Computed values

optB86b-vdW on r²SCAN geometries gives In_{Al} in ruthenium aluminide [#221] (remark: not checked against measurements) a heat of solution of indium (references: bulk In and bulk Al) of 2.04 eV.
DFT-r2SCAN gives an O atom (bonded to 1 In, 2 Ga and 1 Zn; 2.37 Å from the defect) at interstitial H (charge -1; as a hydroxyl; nearest metals Ga at 2.3 Å, Ga at 2.5 Å, Ga at 2.5 Å, Ga at 2.6 Å and Ga at 2.7 Å) in a-In–Ga–Zn–O with cation ratio In:Ga:Zn = 1:4:1 (remark: such values missed their lab check; a learned potential made the glass; it may ionize in a larger cell; metals trap two of the electrons, and in HSE06 such forms are almost never as stable as charge +1) a ¹⁷O quadrupolar coupling constant C_Q of 3.32 MHz and an electric field gradient asymmetry parameter of 0.78.
DFT-r2SCAN predicts that the F_{O}–V_{O} pair in α-quartz germanium dioxide [#152] (charge state -1) (remark: the vacancy's electrons may be shared out unevenly) has an average net Bader charge of 4 oxygen atoms at a distance of 4.2 Å from the defect centre of -1.26 e.
PBEsol on HSE06 geometries predicts that the Zr_{Si}–Fᵢ pair in α-quartz silica [#154] (charge 0, spin 1/2, about C1 symmetry, nucleus: Si with 4 O at 1.61 Å, 3.32 Å from the atom with the most spin) (remark: the isotropic part lacks core polarization) has a Fermi-contact hyperfine coupling a for silicon-29 of 2.96 MHz and a ²⁹Si anisotropic hyperfine parameter b (with A∥ = a + 2b) of -0.33 MHz.
PBEsol on HSE06 geometries gives Be on Zr's site in monoclinic ZrO2 [P21/c] (charge -1, spin 1/2, about C1 symmetry, nucleus: Zr with 7 O at 2.04 to 2.27 Å, 2.27 Å from the atom with the most spin) (remark: this charge is never the stable one) a C_Q(⁹¹Zr) of -24.2 MHz and a Voronoi atomic spin population ρ of -0.005 electrons.
DFT-HSE06 gives HfO₂:(Sc,P) in the polar Pca2₁ phase, on 3.12% and 3.12% of cation sites respectively (no applied stress, one SQS realization with cell contents Hf₃₀ScPO₆₄) (remark: not checked against measurements) a computed electronic band gap (counting any defect levels) of 5.94 eV.
BEEF-vdW on rev-vdW-DF2 geometries gives an ordered monolayer of the phosphonic acid C6H7O3P (R-PO(OH)2 → RPO3H* + H*, R = phenyl, H* on a surface anion) on adsorbate-free RuO₂(110) (coverage 2.55 molecules nm⁻², 1 per surface cell) (remark: this kind of calculation missed its lab check; r2SCAN+rVV10's magnetism here may be an artefact; such changes were mostly too negative; without spin, though the layer may be magnetic) a work-function modification Δϕ due to the coating of -0.97 eV.
harmonic transition-state theory on optB88-vdW//rev-vdW-DF2 predicts that the reaction RuO4* → RuO3* + O* on Ru(10-15) precovered with 14.8 H per nm² (1.35 nm² cell) (remark: the same calculation in rev-vdW-DF2 missed its lab check on clean surfaces' barriers; the layer has a lower arrangement that the search missed; may be too fast, as any rise to the separated fragments isn't counted; further bonds break past the saddle) has a log10 of the reactive sticking coefficient at 300 °C, neglecting site blocking by the layer of 0.0.